Calculated properties

Ta4CN3 (P63/mmc, #194) | DFT (r2SCAN) | volume: 10.9 Å³/atom